DFT-r2SCAN run on La2Y3Ge4 [P2_1/c] finished: total magnetic moment per atom = 0.0 μB per atom
r2SCAN+rVV10 run on VSiTe3 [P-1] finished: total magnetic moment per atom = 0.4 μB per atom